Computed values

gaseous InCl(OEt), name: chloro(ethoxo)indium / ωB97M-V//ωB97X-D3(BJ) (remark: not checked against measurements) / vertical ionization energy: 8.57 eV / VEA: 2.32 eV / adiabatic electron affinity (EA_a): 3.00 eV / E(neutral) − E(anion) at the anion's equilibrium geometry: 3.44 eV